Computed values

| compound | case | functional | remark | mean ICOHP for F-Ti pairs where the added F binds to 1 Ti [eV] | ICOBI-derived mean bond order of F–Ti bonds formed by added F having 1 Ti in the first coordination shell |
|---|---|---|---|---|---|
| hydroxylated (001) surface of anatase TiO2, carrying 4.7 terminal OH per nm², with 1.6 HF per nm² adsorbed | lateral cell area of 1.28 nm² | r2SCAN+rVV10 | a rebuilt layer, which a real surface needn't reach; from a provisional projection | -5.40 | 0.77 |